DFT results

Crystal, Space group, System, Method, Result
Lu₂Si₂O₇, Fd3̄m, with the lattice vectors of Sc₂Si₂O₇, r2SCAN, reciprocal of the direction-averaged inverse hole effective mass 1.324 mₑ
Ni4Cu5Sn3, P3m1, "+1% biaxial strain in the (11-20) plane, other dimensions held", PET-OMat-S (machine-learned potential), energy difference ΔE with respect to the unstrained lattice 2.482 meV/atom; average of the two in-plane principal stresses (tension taken as positive) 2.840 GPa
Li₂MnZrSe₄, P2/m, (100)-layered antiferromagnetic order, SOGGA, magnetic moment 0.00 μ_B/atom
ordered CoS₀.₂₅Te₀.₇₅, P4mm, -, TM, computed band gap 0.00 eV